| compound | symmetry | lab value | theory | remark | result |
|---|---|---|---|---|---|
| monoclinic C14H18Cl2N2 | C2 | - | r²SCAN+rVV10 | - | gap slope with pressure -242 meV/GPa; calculated gap slope with log volume 3.71 eV; calculated least direct gap slope with log volume 1.98 eV; hydrostatic bulk modulus 15.4 GPa |
| orthorhombic Ca2BN2H | Pnma | - | r2SCAN | - | gap slope with pressure -18.9 meV/GPa; calculated gap slope with log volume 1.36 eV; calculated least direct gap slope with log volume 0.40 eV; hydrostatic bulk modulus 72.2 GPa |
| monoclinic NbSrRbS4 | P2_1/m | - | r²SCAN+rVV10 | - | gap slope with pressure -64.0 meV/GPa; calculated gap slope with log volume 1.30 eV; calculated least direct gap slope with log volume 1.08 eV; hydrostatic bulk modulus 20.3 GPa |
| monoclinic Mg7Eu6H26 | C2/m | - | r2SCAN | - | gap slope with pressure 0.9 meV/GPa; calculated gap slope with log volume -0.04 eV; calculated least direct gap slope with log volume -0.04 eV; log moment slope with log volume 0.01; hydrostatic bulk modulus 42.7 GPa |
| rhombohedral Ba3AlB3O9 | R-3 | - | r2SCAN | - | gap slope with pressure 76.2 meV/GPa; calculated gap slope with log volume -7.30 eV; calculated least direct gap slope with log volume -7.29 eV; hydrostatic bulk modulus 95.8 GPa |
| tetragonal CuBiLaBaO5 | P4mm | - | r2SCAN | - | gap slope with pressure 1.0 meV/GPa; calculated gap slope with log volume -0.10 eV; calculated least direct gap slope with log volume -0.11 eV; log moment slope with log volume -0.03; hydrostatic bulk modulus 97.0 GPa |
| tetragonal C24H20N4 | I-42m | - | r²SCAN+rVV10 | - | gap slope with pressure -47.4 meV/GPa; calculated gap slope with log volume 0.59 eV; calculated least direct gap slope with log volume 0.36 eV; hydrostatic bulk modulus 12.5 GPa |
| triclinic Ba(OH)I·4H2O | P-1 | - | r²SCAN+rVV10 | - | gap slope with pressure 90.1 meV/GPa; calculated gap slope with log volume -2.50 eV; calculated least direct gap slope with log volume -2.53 eV; hydrostatic bulk modulus 27.7 GPa |
| superhydrous phase B (Mg10Si3O18H4) | Pnnm | bulk modulus = 142.6 GPa (superhydrous phase B, quartz pressure standard, diamond anvil cell) | r2SCAN | - | gap slope with pressure 63.4 meV/GPa; calculated gap slope with log volume -9.63 eV; calculated least direct gap slope with log volume -9.63 eV; hydrostatic bulk modulus 152 GPa |
| monoclinic Ca2MnO7P | Cm | - | r²SCAN+U | - | gap slope with pressure 34.8 meV/GPa; calculated gap slope with log volume -2.48 eV; calculated least direct gap slope with log volume -2.44 eV; log moment slope with log volume -0.16; hydrostatic bulk modulus 71.2 GPa |
| hexagonal AuK5P2 | P6_3/mmc | - | r²SCAN+rVV10 | - | gap slope with pressure 117 meV/GPa; calculated gap slope with log volume -2.57 eV; calculated least direct gap slope with log volume -3.09 eV; hydrostatic bulk modulus 22.1 GPa |
| cubic tristrontium diphosphide (Sr3P2) | Ia-3 | - | r²SCAN+rVV10 | - | gap slope with pressure 29.3 meV/GPa; calculated gap slope with log volume -1.04 eV; calculated least direct gap slope with log volume -1.17 eV; hydrostatic bulk modulus 35.7 GPa |
| BaCeS3 | Pnma | - | r²SCAN+rVV10 | - | gap slope with pressure 34.1 meV/GPa; calculated gap slope with log volume -2.03 eV; calculated least direct gap slope with log volume -2.06 eV; hydrostatic bulk modulus 59.5 GPa |
| K3Ce(PO4)2 | P21/m | - | r²SCAN+U | - | gap slope with pressure -3.2 meV/GPa; calculated gap slope with log volume 0.18 eV; calculated least direct gap slope with log volume 0.08 eV; log moment slope with log volume 0.03; hydrostatic bulk modulus 55.0 GPa |
| hexagonal W2SeS3 | P-6m2 | - | r²SCAN+rVV10 | - | gap slope with pressure -29.6 meV/GPa; calculated gap slope with log volume 1.21 eV; calculated least direct gap slope with log volume -1.76 eV; hydrostatic bulk modulus 40.9 GPa |
| CaCl2·2H2O | Pbcn | - | r²SCAN+rVV10 | - | gap slope with pressure 87.5 meV/GPa; calculated gap slope with log volume -1.50 eV; calculated least direct gap slope with log volume -1.50 eV; hydrostatic bulk modulus 17.2 GPa |
| monoclinic CoZnP2O7 | P2_1/c | - | r²SCAN+U | - | gap slope with pressure -4.4 meV/GPa; calculated gap slope with log volume 0.56 eV; calculated least direct gap slope with log volume 0.49 eV; log moment slope with log volume -0.01; hydrostatic bulk modulus 128 GPa |
| triclinic Mo2Sr5N7 | P-1 | - | r2SCAN | - | gap slope with pressure 8.6 meV/GPa; calculated gap slope with log volume -0.58 eV; calculated least direct gap slope with log volume -0.58 eV; hydrostatic bulk modulus 67.8 GPa |
| monoclinic C13H16BNO2 | C2/c | - | r²SCAN+rVV10 | - | gap slope with pressure -105 meV/GPa; calculated gap slope with log volume 0.81 eV; calculated least direct gap slope with log volume 1.03 eV; hydrostatic bulk modulus 7.7 GPa |
| cubic SnNiTh | F-43m | - | r2SCAN | - | gap slope with pressure -14.5 meV/GPa; calculated gap slope with log volume 1.52 eV; calculated least direct gap slope with log volume 1.37 eV; hydrostatic bulk modulus 105 GPa |
| trigonal RuBiBaO6 | P312 | - | r2SCAN | - | gap slope with pressure 2.0 meV/GPa; calculated gap slope with log volume -0.16 eV; calculated least direct gap slope with log volume -0.21 eV; log moment slope with log volume 0.02; hydrostatic bulk modulus 79.1 GPa |
| orthorhombic sodium yttrium borohydride (NaY(BH4)4) | C222_1 | - | r2SCAN | - | gap slope with pressure -1196 meV/GPa; calculated gap slope with log volume 2.98 eV; calculated least direct gap slope with log volume 3.49 eV; hydrostatic bulk modulus 2.5 GPa |
| monoclinic Cd3Se2S | Cc | - | r²SCAN+rVV10 | - | gap slope with pressure 39.6 meV/GPa; calculated gap slope with log volume -2.26 eV; calculated least direct gap slope with log volume -2.26 eV; hydrostatic bulk modulus 57.1 GPa |
| orthorhombic Si2CN4 | Aea2 | - | r2SCAN | - | gap slope with pressure 13.3 meV/GPa; calculated gap slope with log volume -1.43 eV; hydrostatic bulk modulus 108 GPa |
| cubic NbAu3Se4 | P-43m | - | r²SCAN+rVV10 | - | gap slope with pressure 61.4 meV/GPa; calculated gap slope with log volume -2.21 eV; calculated least direct gap slope with log volume 1.31 eV; hydrostatic bulk modulus 35.9 GPa |
| monoclinic NbLi2O3 | C2/m | - | r2SCAN | - | gap slope with pressure -23.1 meV/GPa; calculated gap slope with log volume 2.59 eV; hydrostatic bulk modulus 112 GPa |
| cubic Sc5CuTe8 | F-43m | - | r²SCAN+rVV10 | - | gap slope with pressure -30.1 meV/GPa; calculated gap slope with log volume 1.62 eV; calculated least direct gap slope with log volume 1.62 eV; hydrostatic bulk modulus 53.9 GPa |
| monoclinic Zn2Ca2As3 | C2/m | - | r2SCAN | - | gap slope with pressure 12.6 meV/GPa; calculated gap slope with log volume -0.75 eV; calculated least direct gap slope with log volume -0.44 eV; hydrostatic bulk modulus 59.6 GPa |
| Sm7VO4Se8 | Pbam | - | r2SCAN | 4f levels left out; 4f moments left out | gap slope with pressure -7.6 meV/GPa; calculated gap slope with log volume 0.58 eV; calculated least direct gap slope with log volume 0.57 eV; log moment slope with log volume 0.19; hydrostatic bulk modulus 77.1 GPa |
| orthorhombic RhVAs | Pnma | - | r2SCAN | - | gap slope with pressure -5.2 meV/GPa; calculated gap slope with log volume 0.88 eV; calculated least direct gap slope with log volume 0.29 eV; log moment slope with log volume 1.32; hydrostatic bulk modulus 168 GPa |
| orthorhombic ScSbTe | Pnma | - | r²SCAN+rVV10 | - | gap slope with pressure -22.3 meV/GPa; calculated gap slope with log volume 1.53 eV; calculated least direct gap slope with log volume 0.81 eV; hydrostatic bulk modulus 68.5 GPa |
| orthorhombic SrAlO4B | Pccn | - | r2SCAN | - | gap slope with pressure 59.9 meV/GPa; calculated gap slope with log volume -4.24 eV; calculated least direct gap slope with log volume -4.33 eV; hydrostatic bulk modulus 70.8 GPa |